Calculated properties

- AuAlS2 (space group I-42d, no. 122): PET-OMat-S (machine-learned potential) lowest optical phonon at the zone centre (negative if imaginary) -37.23 cm⁻¹
- PdTe (space group Fm-3m, no. 225), +1.5% (001) biaxial strain: WC lowest optical phonon at the zone centre (negative if imaginary) 123.7 cm⁻¹
- Co4Pt5 (space group I4/mmm, no. 139): PET-OMat-S (machine-learned potential) lowest optical phonon at the zone centre (negative if imaginary) 72.00 cm⁻¹
- Ba3GaAlSn2 (space group Imm2): PET-MAD-S 1.6 (machine-learned potential) lowest optical phonon at the zone centre (negative if imaginary) 43.91 cm⁻¹
- Y2ScIrIn3Sn2 (space group Amm2, no. 38): SevenNet-0 (machine-learned potential) (remark: doubtful: it relaxed to a cell whose proportions differ from the given one's by over 8%) lowest optical phonon at the zone centre (negative if imaginary) 44.82 cm⁻¹
- ScY2Ga2N5 (space group Imm2, no. 44): PBEsol lowest optical phonon at the zone centre (negative if imaginary) 56.98 cm⁻¹
- NaLiZnTe2 (space group I-4m2, no. 119): PET-OMAD-S (machine-learned potential) lowest optical phonon at the zone centre (negative if imaginary) 47.37 cm⁻¹
- RbLaV2O6 (space group Fm-3m): PET-OMat-S (machine-learned potential) lowest optical phonon at the zone centre (negative if imaginary) -604.4 cm⁻¹